Calculated properties

MgCdZnTeSe2 (space group C2, No. 5) was studied in PET-MAD-S 1.6 (machine-learned potential), where its ΔH_f equals -0.92 eV atom⁻¹.

Within r2SCAN+D3(BJ), Sn2Pt2S4Te3Se (space group Cm, No. 8) is found to have a ΔH_f of -0.45 eV atom⁻¹.

Ta2W5 (space group R-3m) was studied in DFT-LDA, where its ΔH_f equals -0.10 eV atom⁻¹.

Within MACE-MPA-0 (machine-learned potential), LiBa4CuC2O10 (space group I-42m, No. 121) is found to have a ΔH_f of -2.26 eV atom⁻¹.

Within HSE, LaYRu2Si2 (space group P4mm, No. 99) is found to have a ΔH_f of -0.96 eV atom⁻¹.

CaI2 (space group P-62m, No. 189) was studied in GGA-PBEsol, where its ΔH_f equals -1.71 eV atom⁻¹. As measured, CaI2 (P-3m1) has a formation enthalpy of -535.9 kJ/mol (298 K).

La3Ni2Au (space group P4/mmm) was studied in MACE-MPA-0 (machine-learned potential), where its ΔH_f equals -0.42 eV atom⁻¹.

Within GGA-PBEsol, YTiPO (space group P4/nmm, No. 129) is found to have a ΔH_f of -2.18 eV atom⁻¹.

Within PET-OMat-S (machine-learned potential), GaAl2Sb3 (space group Pmn2_1, No. 31) is found to have a ΔH_f of -0.14 eV atom⁻¹.

Within r2SCAN+D3(BJ), Al2HfN2 (space group R-3m) is found to have a ΔH_f of -1.11 eV atom⁻¹.

Au4AgSn3 (space group Pmm2, No. 25) was studied in PET-MAD-S 1.6 (machine-learned potential), where its ΔH_f equals -0.06 eV atom⁻¹.

SbScSe2Te (space group Cm) was studied in HSE06+D3(BJ), where its ΔH_f equals -1.03 eV atom⁻¹.